Computed values

[r²SCAN] Rh₂Pt (Pnma): magnetic moment per atom = 0.00 Bohr magnetons per atom